| Crystal | Symmetry | System | Functional | Remark | κ_lat(200 K) [W m-1 K-1] | κ_lat(400 K) [W m-1 K-1] | κ_lat(600 K) [W m-1 K-1] |
|---|---|---|---|---|---|---|---|
| GaInZnO4 | R3m, No. 160 | Co incorporated on the Ga sublattice, ordered model, q = 0, 2 unpaired e⁻, defect density 1e20 cm⁻³, orientational average | HSE06 (partly with r2SCAN force constants) + T-matrix and Boltzmann transport | the same calculation in r2SCAN missed its lab check; leaves out scattering by the defect's spin or reorientation; the real, disordered material conducts heat much less well | 43.7 | 17.5 | 10.9 |
| GaN | - | F incorporated on the N sublattice, 1×10²⁰ cm⁻³ neutral defects, fluorine relaxed off-site into a vacancy–interstitial-like configuration, averaged over crystal directions | r2SCAN + T-matrix and Boltzmann transport | this method missed its lab check; rough, as an atom is too loosely held to be harmonic | 99.1 | 63.6 | 49.1 |
| GaAs | - | As vacancy, defect charge +3, concentration 1e20 cm⁻³, carrier-phonon scattering not included | r2SCAN + T-matrix and Boltzmann transport | this method missed its lab check on dopants that give free carriers; the defect's scattering is probably a little low; a lower structure may have been missed; this charge state may not be the stable one | 20.4 | 13.1 | 9.89 |
| InP | - | Li interstitial, defect charge +1, concentration 1e20 cm⁻³, carrier-phonon scattering not included | r2SCAN + T-matrix and Boltzmann transport | this method missed its lab check on dopants that give free carriers; the defect's scattering is probably a little low | 63.4 | 31.3 | 19.5 |
| alpha-Ga2O3 | - | Ti incorporated on the Ga sublattice, defects of charge +1 at 1×10²⁰ cm⁻³, no scattering by free electrons or holes, mean over crystal directions | HSE06 (partly with r2SCAN force constants) + T-matrix and Boltzmann transport | the same calculation in r2SCAN missed its lab check on dopants that give free carriers; the defect's scattering is probably a little low | 23.7 | 10.3 | 6.80 |
| zinc-blende AlAs | F-43m | N on As's site, neutral, 1e20 defects/cm³ | HSE06 (partly with r2SCAN force constants) + T-matrix and Boltzmann transport | the same calculation in r2SCAN missed its lab check | 67.5 | 37.7 | 26.5 |
| 4H-SiC | - | Mn incorporated on the Si sublattice, orientation-averaged, quasicubic silicon position in the 4H lattice, net charge +1, 2 unpaired e⁻, defect conc. 1 x 10^20 cm^-3, free-carrier scattering not included | PBEsol (partly with r2SCAN force constants) + T-matrix and Boltzmann transport | the same calculation in r2SCAN missed its lab check on dopants that give free carriers; the defect's scattering is probably a little low; leaves out scattering by the defect's spin or reorientation; from a small supercell, whose images affect the defect strongly | 402 | 161 | 107 |
| diamond cubic Si | Fd-3m | interstitial Au, charge +1, no free-carrier scattering, 1e20 defects/cm³ | HSE06 (partly with r2SCAN force constants) + T-matrix and Boltzmann transport | the same calculation in r2SCAN missed its lab check on dopants that give free carriers; from a small supercell, whose images affect the defect strongly; rough, as an atom is too loosely held to be harmonic | 60.3 | 42.1 | 32.9 |
| AlN | - | Bi incorporated on the Al sublattice, uncharged defects at 1E20/cm3, mean over crystal directions | r2SCAN + T-matrix and Boltzmann transport | this method missed its lab check | 113 | 82.5 | 63.7 |
| C | Fd-3m | Sb on C's site, neutral, 1 unpaired electron, 1e20 defects/cm³ | PBEsol (partly with r2SCAN force constants) + T-matrix and Boltzmann transport | the same calculation in r2SCAN missed its lab check; leaves out scattering by the defect's spin or reorientation; rough, as its electronic state depends on the k-points; the force constants are rough; sensitive to a small gap between the defect's levels | 607 | 416 | 378 |
| monoclinic HfO2 | - | Al incorporated on the Hf sublattice, defects of charge -1 at 1×10²⁰ cm⁻³, no scattering by free electrons or holes, mean over crystal directions | r2SCAN + T-matrix and Boltzmann transport | this method missed its lab check on dopants that give free carriers; the defect's scattering is probably a little low; the host's anharmonic force constants fit less well than usual | 16.7 | 8.50 | 5.90 |
| rutile SnO2 | P42/mnm | Zn on Sn's site, charge -2, no free-carrier scattering, 1e20 defects/cm³, averaged over directions | PBEsol (partly with r2SCAN force constants) + T-matrix and Boltzmann transport | the same calculation in r2SCAN missed its lab check on dopants that give free carriers; the defect's scattering is probably a little low; the change in the bonds probably reaches beyond the atoms calculated | 49.4 | 23.8 | 15.5 |
| bixbyite In2O3 | - | Y incorporated on the In sublattice, In position of site symmetry C2, charge state 0, defect density 1E20/cm³ | PBEsol (partly with r2SCAN force constants) + T-matrix and Boltzmann transport | the same calculation in r2SCAN missed its lab check | 21.7 | 9.12 | 6.04 |
| alpha-Al2O3 | R-3c, No. 167 | O vacancy, defects of charge +2 at 1×10²⁰ cm⁻³, no scattering by free electrons or holes, mean over crystal directions | PBEsol (partly with r2SCAN force constants) + T-matrix and Boltzmann transport | the same calculation in r2SCAN missed its lab check on dopants that give free carriers; the defect's scattering is probably a little low; a lower structure may have been missed; this charge state may not be the stable one | 51.2 | 21.9 | 14.6 |
| c-BAs | - | H incorporated on the As sublattice, charge q = 0, with off-site relaxation of H, n_def = 1×10²⁰ cm⁻³ | r2SCAN + T-matrix and Boltzmann transport | this method missed its lab check | 137 | 84.6 | 67.7 |
| Ge | - | substitutional Si, 1 × 10²⁰ neutral defects per cubic centimeter | PBEsol (partly with r2SCAN force constants) + T-matrix and Boltzmann transport | the same calculation in r2SCAN missed its lab check; the host's gap nearly or wholly closes in this functional | 69.4 | 33.3 | 21.2 |
| AlSb | - | Cu incorporated on the Al sublattice, defect charge -2, concentration 1e20 cm⁻³, carrier-phonon scattering not included | PBEsol (partly with r2SCAN force constants) + T-matrix and Boltzmann transport | the same calculation in r2SCAN missed its lab check on dopants that give free carriers; the defect's scattering is probably a little low | 41.4 | 21.2 | 13.9 |
| zinc-blende GeSi | F-43m, No. 216 | Ni incorporated on the Ge sublattice, ordered structure, neutral charge state, defect concentration 1×10²⁰ cm⁻³ | r2SCAN + T-matrix and Boltzmann transport | this method missed its lab check; rough, as its electronic state depends on the k-points; the real, disordered material conducts heat much less well | 29.6 | 21.4 | 17.6 |
| zinc-blende BP | F-43m, No. 216 | W incorporated on the B sublattice, defect conc. 1E20/cm3, q = +1, 2 unpaired e⁻, excl. free-carrier scattering | HSE06 (partly with r2SCAN force constants) + T-matrix and Boltzmann transport | the same calculation in r2SCAN missed its lab check on dopants that give free carriers; leaves out scattering by the defect's spin or reorientation; from a small supercell, whose images affect the defect strongly | 148 | 95.4 | 75.5 |
| zinc-blende GaP | F-43m | vacancy on Ga's site, charge -3, no free-carrier scattering, 1e20 defects/cm³ | PBEsol (partly with r2SCAN force constants) + T-matrix and Boltzmann transport | the same calculation in r2SCAN missed its lab check on dopants that give free carriers; the defect's scattering is probably a little low; the change in the bonds probably reaches beyond the atoms calculated; from a small supercell, whose images affect the defect strongly; a lower structure may have been missed; this charge state may not be the stable one | 37.5 | 22.4 | 16.7 |
| ZnO | - | Bi incorporated on the Zn sublattice, defects of charge +1 at 1×10²⁰ cm⁻³, no scattering by free electrons or holes, mean over crystal directions | r2SCAN + T-matrix and Boltzmann transport | this method missed its lab check on dopants that give free carriers; the defect's scattering is probably a little low | 31.2 | 18.7 | 13.0 |
| B3 AlP | - | Be incorporated on the Al sublattice, defect charge -1, concentration 1e20 cm⁻³, carrier-phonon scattering not included | HSE06 (partly with r2SCAN force constants) + T-matrix and Boltzmann transport | the same calculation in r2SCAN missed its lab check on dopants that give free carriers; the defect's scattering is probably a little low | 133 | 59.8 | 38.6 |